Crystal  System  Method  Result
the second intermediate in the aqueous cleavage of the Si-Si bond of Si(OH)3-SiH2OH (a cluster model of silicon) by water  3 further explicit waters, in pure water, associative path; at this point: adduct  B3LYP-D4/C-PCM  Si–Si(leaving group) distance 2.346 Å
first intermediate in the aqueous cleavage of the Si-Si bond of SiH2(OH)-SiH2PH2 (a cluster model of phosphorus-doped silicon) by HF2⁻  3 further explicit waters, etchant at 1 mol/L, associative path; at this point: adduct  B3LYP-D4/C-PCM  Si–Si(leaving group) distance 2.358 Å; length of the new Si-F bond 1.775 Å; angle between the newly bound group and the leaving group at the reaction center 89 °
gas-phase oxidative addition MoCp(CO)(NO) + Si2H6 → Mo(SiH3)2Cp(CO)(NO)  -  ωB97X-D3(BJ)  reacting Si–Si bond distance in reactant 2 2.33 Å; Si–Si Mayer BO (reacting bond of reactant 2) 0.95; q(Si) (Hirshfeld, reacting atom of reactant 2) 0.2 e
first intermediate in the aqueous cleavage of the Si-Si bond of Si(NH2)3-SiH3 (a cluster model of silicon-rich nitride) by HF  3 further explicit waters, etchant at 1 mol/L, associative path; at this point: adduct  B3LYP-D4/C-PCM  Si–Si(leaving group) distance 2.360 Å; length of the new Si-O bond 1.864 Å; angle between the newly bound group and the leaving group at the reaction center 90 °
oxidative addition reaction MoCl4 + Si2H6 → Mo(SiH3)2Cl4 in the gas phase  -  ωB97X-D3(BJ)  r(Si···Si) in the product, broken bond 2.93 Å; MBO of the cleaved Si–Si bond in the product 0.10; newly formed Mo–Si bond distance in the product 2.54 Å; Mayer bond order of the product's new molybdenum–silicon bond 0.83; Mo Hirshfeld charge (product) 0.52 e
the first intermediate in the aqueous cleavage of the Si-Si bond of SiH(OH)-SiH2 in the ring SiH(OH)(SiH2)3 (a cluster model of amorphous silicon) by HF2⁻  3 further explicit waters, etchant at 1 mol/L, associative path; at this point: adduct  B3LYP-D4/C-PCM  Si–Si(leaving group) distance 2.368 Å; length of the new Si-F bond 1.804 Å; angle between the newly bound group and the leaving group at the reaction center 95 °
transition state in the aqueous oxidation of the Si-Si bond of Si(SiH3)2(OH)-SiH3 (a cluster model of silicon) by H2O2 with H3O⁺  3 further explicit waters, etchant at 1 mol/L, its parts already together, one-step oxidation; at this point: 2 Si-O bonds form, Si-Si breaks, O-O breaks and 3 H transfers  B3LYP-D4/C-PCM  Si–Si(leaving group) distance 2.448 Å; magnitude of the unstable-mode frequency 612 cm-1; bond-forming Si–O distance 2.311 Å; ∠(incoming group···central atom–leaving group) 62 °
intermediate in the aqueous cleavage of the Si-Si bond of SiH-Si under the dimer of a nine-atom cage cut from Si(100) and capped with H (a cluster model of silicon) by HF  3 further explicit waters, etchant at 1 mol/L, direct path with no adduct; at this point: with the bond broken and a new group on the center  B3LYP-D4/C-PCM  Si–Si(leaving group) distance 4.012 Å; length of the new Si-F bond 1.655 Å; angle between the newly bound group and the leaving group at the reaction center 158 °